Calculated properties

We ran PBEsol on trigonal GeTaCSn (space group P3m1) (at 3 GPa) and found that its volume is 17.9 A^3/atom. We ran rev-vdW-DF2 on rhombohedral TiHfC2 (space group R3m) and found that its volume is 14.5 A^3/atom. When trigonal CrMoN2 (space group P-3m1) (at 2 GPa) is calculated with MACE-MPA-0 (machine-learned potential), the volume is 9.2 A^3/atom. When hexagonal Hf3Ti2Ga3 (space group P63/mcm) (-0.8% biaxial strain in the (0001) plane) is calculated with PET-OMat-S (machine-learned potential), the volume is 18.1 A^3/atom. When trigonal SnWS2Se2 (space group P3m1) is calculated with r2SCAN+rVV10, the volume is 21.6 A^3/atom. We ran PBEsol on monoclinic SiGe5Sb8 (space group Pm) and found that its volume is 32.4 A^3/atom. We ran PBE on orthorhombic VPtNi (space group Imm2) (-1.2% biaxial strain in the (010) plane) and found that its volume is 13.0 A^3/atom. We ran PW91 on orthorhombic BaSnZr2O6 (space group Pmm2) and found that its volume is 15.0 A^3/atom.